{"compound": "beta-silicon carbide", "system": "substitutional cobalt impurity at the silicon site", "method": "r²SCAN", "remark": "this charge state isn't settled", "dNN(Co–C) at q = -1 [Å]": 1.95, "Co dopant offset from the lattice site at q = -1 [Å]": 0.00}